Calculated properties

[r²SCAN ΔSCF on r²SCAN+rVV10 geometries] half-monolayer (2×1) phase of O in triply coordinated sites on Mo(110), surface Mo atom (bonded to 2 O and 10 Mo, and to O of the adsorbate; 1.1 Å below the adsorbate-free surface's top heavy atom) beside intact adsorbed acetone, coverage 0.89 per nm²: Mo 3d5/2 binding energy (referenced to the Fermi level, calibrated to one measured line) = 228.40 eV, Mo 3d5/2 BE shift from the substrate signal = 0.50 eV, initial-state part of BE(Mo 3d5/2) − BE(substrate Mo 3d5/2) = 0.58 eV, Mo 3d5/2 core-level shift from the substrate line (final-state part only) = -0.08 eV